[transition-state theory on rev-vdW-DF2//r²SCAN+rVV10] clean (110) surface of tungsten, bis(cyclopentadienyl)dihydridomolybdenum adsorbed on a full inhibitor layer of butanethiol (bound by BuSH → C4H9S* + ½ H2; 6.1 per nm²), less one molecule per cell,, 1.48 nm² supercell, gas pressure 10 Pa (remark: not checked against measurements; the reference layer relaxed to a lower form; with estimated vibrations): base-10 logarithm of the equilibrium fractional coverage of the intact adsorbate at 250 °C, without reactions = -9.5
[r²SCAN+rVV10] amorphous HfO2 with 6.7 OH per nm², reaction [C2H2N3]* + HfCp(NMe2)3 → NMe2* + [C2H2N3]Hf(C5H5)(NMe2)2* (HfCp(NMe2)3 = (cyclopentadienyl)tris(dimethylamido)hafnium) at a full inhibitor layer of 1,2,4-triazole (bound by triazole + OH* → C2H2N3* + H2O; 4.2 per nm²), 1.19 nm² cell (remark: not checked against measurements; an unconfirmed saddle; one patch of a glass that a learned potential made): E_TS − E(separated reactants) = 0.97 eV, E_a from the adsorbed state = 1.97 eV